{"compound": "CaO₄Cl₂", "system": "V(Ca)[0] defect in a sheet, 28-site supercell, all Δμ = 0 relative to the elemental phases", "method": "DFT-r2SCAN", "defect formation enthalpy ΔHf [eV]": 8.92}
{"compound": "Sr₄Pt₃Ga", "space_group": "Pmm2, No. 25", "system": "V(Sr)[0] defect (next to 2 Ga and 5 Pt), 32-site supercell, all Δμ = 0 relative to the elemental phases", "method": "DFT-r2SCAN", "defect formation enthalpy ΔHf [eV]": 2.02}
{"compound": "Pt5Ag6", "space_group": "Cm", "system": "neutral Pt vacancy (next to 7 Ag and 5 Pt), 33-atom cell, Ag-rich", "method": "r2SCAN+SOC", "remark": "doubtful: it includes the strain energy of another functional's geometry", "defect formation enthalpy ΔHf [eV]": 1.34}
{"compound": "La5SnGe2", "space_group": "Fmmm", "system": "neutral Sn vacancy, 32-atom cell, from the pure elements", "method": "DFT-HSE06", "remark": "doubtful: it includes the strain energy of another functional's geometry", "defect formation enthalpy ΔHf [eV]": 3.58}
{"compound": "NiAl4", "space_group": "I4/mmm", "system": "neutral Ni vacancy, 45-atom cell, Al-rich", "method": "DFT-HSE06", "remark": "doubtful: it includes the strain energy of another functional's geometry", "defect formation enthalpy ΔHf [eV]": 0.07}
{"compound": "Ta₄MoSe₁₀", "space_group": "Cm, No. 8", "system": "V(Se)[0] defect (site 1 of 10), 45-site supercell, all Δμ = 0 relative to the elemental phases", "method": "r2SCAN+D3(BJ)", "defect formation enthalpy ΔHf [eV]": 2.70}
{"compound": "Pt₄Cu₂Al₉", "space_group": "P-1, No. 2", "system": "Al(Cu)[0] defect, 30-site supercell, all Δμ = 0 relative to the elemental phases", "method": "DFT-PBEsol", "defect formation enthalpy ΔHf [eV]": 1.27}
{"compound": "ordered Mg₀.₅Zn₀.₅O", "space_group": "Cmmm, No. 65", "system": "Zn(Mg)[0] defect (site 2 of 2), 24-site supercell, all Δμ = 0 relative to the elemental phases", "method": "MACE-MPA-0 (machine-learned potential)", "defect formation enthalpy ΔHf [eV]": 2.87}
{"compound": "Fe₄Pt₅", "space_group": "I4/mmm, No. 139", "system": "V(Fe)[0] defect, 27-atom cell, Pt-rich growth conditions", "method": "MACE-MPA-0 (machine-learned potential)", "defect formation enthalpy ΔHf [eV]": 1.19}
{"compound": "Li4CdP2", "space_group": "R-3m", "system": "neutral Li vacancy (6-fold site), 28-atom cell, from the pure elements", "method": "PBEsol+D3", "defect formation enthalpy ΔHf [eV]": 2.17}
{"compound": "In2Al", "space_group": "Fddd", "system": "neutral Al-on-In antisite (13-fold site), 36-atom cell, In-rich", "method": "DFT (LDA)", "remark": "doubtful: it includes the strain energy of another functional's geometry", "defect formation enthalpy ΔHf [eV]": 0.14}
{"compound": "rhombohedral LaCoO₃", "system": "Liᵢ[0] defect, 40-site supercell, all Δμ = 0 relative to the elemental phases", "method": "DFT-PBEsol", "remark": "doubtful", "defect formation enthalpy ΔHf [eV]": 0.87}
{"compound": "Pb₃SnSe₃Te", "space_group": "P4mm, No. 99", "system": "V(Pb)[0] defect (site 2 of 3), 32-site supercell, all Δμ = 0 relative to the elemental phases", "method": "DFT-HSE06", "remark": "doubtful: it includes the strain energy of another functional's geometry", "defect formation enthalpy ΔHf [eV]": 1.33}
{"compound": "Ca₂RhAgN", "space_group": "P4/mmm, No. 123", "system": "V(Rh)[0] defect, 30-site supercell, all Δμ = 0 relative to the elemental phases", "method": "PET-OMAD-S (machine-learned potential)", "defect formation enthalpy ΔHf [eV]": 2.35}
{"compound": "CaPtGe", "space_group": "P31m, No. 157", "system": "V(Pt)[0] defect (next to 3 Ca and 6 Ge), 27-site supercell, all Δμ = 0 relative to the elemental phases", "method": "TM", "remark": "doubtful: it includes the strain energy of another functional's geometry", "defect formation enthalpy ΔHf [eV]": 2.32}
{"compound": "CaSn₄Se₅", "space_group": "Immm, No. 71", "system": "V(Se)[0] defect (site 1 of 3), 30-site supercell, all Δμ = 0 relative to the elemental phases", "method": "rev-vdW-DF2", "remark": "doubtful: it includes the strain energy of another functional's geometry", "defect formation enthalpy ΔHf [eV]": 2.78}
{"compound": "ordered YTe₀.₅Se₀.₅", "space_group": "R3m, No. 160", "system": "V(Y)[0] defect (site 2 of 2), 28-site supercell, all Δμ = 0 relative to the elemental phases", "method": "PET-OMAD-S (machine-learned potential)", "defect formation enthalpy ΔHf [eV]": 1.93}
{"compound": "ZrPd6Zn", "space_group": "P4/mmm", "system": "neutral Pd-on-Zn antisite, 32-atom cell, from the pure elements", "method": "r2SCAN-L", "remark": "doubtful: it includes the strain energy of another functional's geometry", "defect formation enthalpy ΔHf [eV]": 1.22}
{"compound": "Sn₃Ge₄Si₅", "space_group": "Cm, No. 8", "system": "V(Si)[0] defect (next to 1 Ge and 3 Sn), 24-site supercell, all Δμ = 0 relative to the elemental phases", "method": "DFT-PBEsol", "defect formation enthalpy ΔHf [eV]": 0.87}
{"compound": "HfOsP", "space_group": "P31m, No. 157", "system": "Os(Hf)[0] defect, 27-site supercell, all Δμ = 0 relative to the elemental phases", "method": "MS-B86bl", "remark": "doubtful: it includes the strain energy of another functional's geometry", "defect formation enthalpy ΔHf [eV]": 3.31}
{"compound": "SrPd₆Sb₄", "space_group": "P-6m2, No. 187", "system": "Pd(Sb)[0] defect (9-fold site), 33-site supercell, all Δμ = 0 relative to the elemental phases", "method": "DFT-HSE06", "remark": "doubtful: it includes the strain energy of another functional's geometry", "defect formation enthalpy ΔHf [eV]": 2.11}
{"compound": "Sn₄Si₃Ge₅", "space_group": "P3m1, No. 156", "system": "V(Ge)[0] defect (next to 3 Si and 1 Sn), 36-site supercell, all Δμ = 0 relative to the elemental phases", "method": "PET-OMat-S (machine-learned potential)", "defect formation enthalpy ΔHf [eV]": 1.63}
{"compound": "Tl₅Te₂Br", "space_group": "I4/mcm, No. 140", "system": "V(Br)[0] defect, 32-site supercell, all Δμ = 0 relative to the elemental phases", "method": "DFT-r2SCAN", "defect formation enthalpy ΔHf [eV]": 2.91}
{"compound": "Rb₂GeCl₄Br₂", "space_group": "I4/mmm, No. 139", "system": "V(Cl)[0] defect, 36-site supercell, all Δμ = 0 relative to the elemental phases", "method": "MACE-MPA-0 (machine-learned potential)", "defect formation enthalpy ΔHf [eV]": 1.28}